First-principles data

Compound	Symmetry	Case	Method	Remark	Surface binding energy per adsorbed Cl atom with respect to ½ Cl2 (negative if favourable, not ZPE-corrected) [eV]
cobalt monosilicide	P213	freestanding 0.62-nm-thick (110)-oriented thin film, 12 atomic layers, both faces Si-terminated and cut 0.58 Å above the next Co/Si layer, with 3.7 Cl atoms/nm² adsorbed in an ordered layer on the top face	DFT-r2SCAN	not checked against measurements; magnetic here, unlike the bulk, perhaps spuriously	-2.03